In2GeSiO7 in #8, (001) plane strained biaxially by +3.6%, remaining dimensions unchanged by GGA-PBEsol -> computed minimum direct energy gap 1.802 eV